DFT results

According to DFT (PBEsol), InScCS (P2/m, No. 10) has a theoretical electronic band gap of 0.0 eV.
According to r2SCAN meta-GGA, NiSc2Li (P4/mmm, No. 123) has a theoretical electronic band gap of 0.0 eV.